DFT results

At the r²SCAN-L level, Mn$_2$CoFe$_3$ in P$\bar{3}$m1 (remark: doubtful: it includes the strain energy of another functional's geometry) shows a mixing enthalpy with respect to Pm$\bar{3}$m CoFe and Pm$\bar{3}$m MnFe of 43.50 meV per atom.